Mg3Mn4S8 (C2/m, no. 12) was studied in DFT (r2SCAN), where its Mn 3d contribution to N(EF) in states per eV per Mn atom equals 0.21 and its S 3p contribution to N(EF) in states per eV per S atom equals 0.20.